Formula & Symmetry & Method & ΔEf [eV/atom] \\
\hline
MgNiGe3As4 & #2 & r2SCAN+rVV10 & -0.20 \\